At the PET-OMat-S (machine-learned potential) level, a nickel-for-platinum substitution in trigonal Ir$_{2}$Pt (P$\bar{3}$m1) (1 out of 9) shows a substitution energy of -0.2 eV.